LiCl(100) [Fm-3m]/Rb2TeCl6(111) [Fm-3m] heterojunction, lattice match 2 by r2SCAN+rVV10 with HSE06 band edges -> valence offset (film less substrate) -1.04 eV, conduction offset (film less substrate) 3.77 eV
YAlO3(100) [Pnma]/YFeO3(100) [Pnma] heterojunction by r2SCAN+rVV10 with HSE06 band edges -> valence offset (film less substrate) -0.835 eV, conduction offset (film less substrate) 2.89 eV
WSe2(0001) [P63/mmc]/B(10-11) [R-3m] heterojunction by r2SCAN+rVV10 with HSE06 band edges -> valence offset (film less substrate) -0.138 eV, conduction offset (film less substrate) -0.776 eV
BaWO4(001) [I41/a]/BaZnF4(010) [Cmc21] heterojunction by r2SCAN+rVV10 with HSE06 band edges -> valence offset (film less substrate) 1.34 eV, conduction offset (film less substrate) 0.386 eV
Si(100) [Fd-3m]/CaO(100) [Fm-3m] heterojunction by r2SCAN+rVV10 with HSE06 band edges -> valence offset (film less substrate) 2.55 eV, conduction offset (film less substrate) -1.64 eV
Fm-3m KF(100) on Pnma CaTiO3(010) by r2SCAN+rVV10 with HSE06 band edges -> valence offset (film less substrate) -2.81 eV, conduction offset (film less substrate) 1.66 eV
Cmce Bi2TeO6(110) on I-4 InPS4(100) by r2SCAN+rVV10 with HSE06 band edges -> valence offset (film less substrate) 0.0467 eV, conduction offset (film less substrate) -0.453 eV
CdCl2(0001) [R-3m]/NiCl2(0001) [R-3m] heterojunction by r2SCAN+rVV10 with HSE06 band edges -> valence offset (film less substrate) -0.614 eV, conduction offset (film less substrate) 0.0139 eV
ZnGa2O4(110) [Fd-3m]/BeS(110) [F-43m] heterojunction by r2SCAN+rVV10 with HSE06 band edges -> valence offset (film less substrate) -1.85 eV, conduction offset (film less substrate) -1.51 eV
Fddd Ag2SeO4(001) on P-3m1 ZrSe2(0001) by r2SCAN+rVV10 with HSE06 band edges -> valence offset (film less substrate) -0.612 eV, conduction offset (film less substrate) 0.577 eV
P-3m1 CaMg2N2(0001) on Imma Zn2SnO4(101) [spinel (111)] by r2SCAN+rVV10 with HSE06 band edges -> valence offset (film less substrate) 2.42 eV, conduction offset (film less substrate) 2.91 eV
BeF2(10-10) [P3121]/HfO2(10-1) [P21/c] heterojunction by r2SCAN+rVV10 with HSE06 band edges -> valence offset (film less substrate) -3.42 eV, conduction offset (film less substrate) 1.98 eV
CdF2(110) [Fm-3m]/Si2N2O(110) [Cmc21] heterojunction, lattice match 2 by r2SCAN+rVV10 with HSE06 band edges -> valence offset (film less substrate) -2.59 eV, conduction offset (film less substrate) -4.02 eV
SrTiO3(110) [Pm-3m]/GeSe(001) [Pnma] heterojunction by r2SCAN+rVV10 with HSE06 band edges -> valence offset (film less substrate) -2.61 eV, conduction offset (film less substrate) -0.608 eV
Ia-3 La2O3(110) on F-43m CdTe(110) by r2SCAN+rVV10 with HSE06 band edges -> valence offset (film less substrate) -0.837 eV, conduction offset (film less substrate) 2.78 eV
MgAl2O4(110) [Fd-3m]/YScO3(001) [Pnma] heterojunction by r2SCAN+rVV10 with HSE06 band edges -> valence offset (film less substrate) -0.827 eV, conduction offset (film less substrate) 0.140 eV
Fm-3m KF(100) on R-3m Ba3As2O8(01-12) by r2SCAN+rVV10 with HSE06 band edges -> valence offset (film less substrate) -1.61 eV, conduction offset (film less substrate) 0.523 eV
Fm-3m Na2O(111) on I4/mmm Na2HgO2(001) by r2SCAN+rVV10 with HSE06 band edges -> valence offset (film less substrate) 0.188 eV, conduction offset (film less substrate) 0.989 eV
GaAs(110) [F-43m]/Si(100) [Fd-3m] heterojunction, lattice match 2 by r2SCAN+rVV10 with HSE06 band edges -> valence offset (film less substrate) -0.0975 eV, conduction offset (film less substrate) 0.0926 eV; vs experiment: the interface of Si with GaAs: valence band offset 0.05 eV (Si's edge is the higher, (110) face, amorphous Si on GaAs(110), photoemission), conduction band offset 0.19 eV (GaAs's edge is the higher, (110) face, amorphous Si on GaAs(110), photoemission)
F-43m CdS(110) on R3m BaTiO3(11-20) by r2SCAN+rVV10 with HSE06 band edges -> valence offset (film less substrate) 1.36 eV, conduction offset (film less substrate) -0.199 eV
MgAl2O4(100) [Fd-3m]/LiCoO2(10-14) [R-3m] heterojunction by r2SCAN+rVV10 with HSE06 band edges -> valence offset (film less substrate) -4.46 eV, conduction offset (film less substrate) -1.45 eV
LiI(110) [Fm-3m]/SrS2(112) [I4/mcm] heterojunction, lattice match 2 by r2SCAN+rVV10 with HSE06 band edges -> valence offset (film less substrate) -1.36 eV, conduction offset (film less substrate) 1.23 eV
InP(110) [F-43m]/CaSnO3(010) [Pnma] heterojunction by r2SCAN+rVV10 with HSE06 band edges -> valence offset (film less substrate) 2.36 eV, conduction offset (film less substrate) -0.470 eV
BaO(100) [Fm-3m]/Sr3Ti2O7(001) [I4/mmm] heterojunction by r2SCAN+rVV10 with HSE06 band edges -> valence offset (film less substrate) 0.335 eV, conduction offset (film less substrate) 0.109 eV